Calculated properties

At the PET-OMat-S (machine-learned potential) level, Ca2ScS3 (P-3m1) shows a bulk modulus K of 69 GPa. At the MACE-MPA-0 (machine-learned potential) level, La3Cd2Sn2 (#71) shows a bulk modulus K of 46 GPa. At the PBEsol level, Sc6Ir3Cu2Ag (#71) shows a bulk modulus K of 137 GPa. According to GFN1-xTB (tight binding), Al3Ga2PAs4 (Imm2) has a bulk modulus K of 64 GPa. At the SevenNet-l3i5 (machine-learned potential) level, Mo4Cr (I4/m) shows a bulk modulus K of 235 GPa. At the EAM (force field) level, Ta4Mo (#166) shows a bulk modulus K of 203 GPa. According to GFN1-xTB (tight binding), Ga6NP4As (#146) has a bulk modulus K of 68 GPa. According to PBEsol, In2Ga3N2As3 (#44) has a bulk modulus K of 87 GPa. According to SevenNet-0 (machine-learned potential), K2ScInO4 (#10) has a bulk modulus K of 89 GPa. At the r2SCAN level, Si3CO8 (#1) shows a bulk modulus K of 64 GPa. At the PBEsol level, HfTa3Nb4 (P4/mmm) shows a bulk modulus K of 177 GPa. According to HSE12, Mg2Al5In (#21) has a bulk modulus K of 64 GPa. At the PBEsol level, MgZn3Se4 (P-4m2) shows a bulk modulus K of 60 GPa. According to HSE06, RbBiCl3F (#8) has a bulk modulus K of 13 GPa. According to PBEsol, CuIn2AsS2 (I-4m2) has a bulk modulus K of 67 GPa. According to PBEsol, LaPdZn2Al (#44) has a bulk modulus K of 88 GPa. At the HSEsol level, Mg3RhGa2 (#71) (remark: doubtful: it relaxed to a cell whose proportions differ from the given one's by over 8%) shows a bulk modulus K of 74 GPa. At the vdW-DF2 level, Na2ZnOTe (#123) shows a bulk modulus K of 37 GPa. At the PET-OMAD-S (machine-learned potential) level, Y2Si3Ge (#20) shows a bulk modulus K of 82 GPa. According to SevenNet-l3i5 (machine-learned potential), Al3GaS3Se3 (#146) has a bulk modulus K of 85 GPa. At the SevenNet-l3i5 (machine-learned potential) level, Ga2B2AsP3 (Pm) shows a bulk modulus K of 105 GPa. According to PET-MAD-S 1.6 (machine-learned potential), Cs2LiAlH6 (P-3m1) has a bulk modulus K of 17 GPa. At the PBEsol level, Li2HgPbTe4 (I-42m) shows a bulk modulus K of 26 GPa. According to PET-MAD-S 1.6 (machine-learned potential), Mg2Sn3S3Se2 (#166) has a bulk modulus K of 60 GPa. According to PET-OMat-S (machine-learned potential), BaAuIn2Si (#107) has a bulk modulus K of 50 GPa. According to PBEsol, Cs2K2OIBr (I4mm) has a bulk modulus K of 12 GPa. At the PET-OMAD-S (machine-learned potential) level, Li3HfZr2Se6 (#162) shows a bulk modulus K of 53 GPa. According to PET-OMat-S (machine-learned potential), Mo3Ag (#10) has a bulk modulus K of 181 GPa. At the PET-OMat-S (machine-learned potential) level, Mg3Zn3S4Te2 (P3m1) shows a bulk modulus K of 48 GPa. According to PBEsol, VW2N3 (#190) has a bulk modulus K of 395 GPa. At the PBEsol level, CaCuPtSi2 (#119) shows a bulk modulus K of 119 GPa. At the PET-OMat-S (machine-learned potential) level, InB3N4 (#115) shows a bulk modulus K of 274 GPa.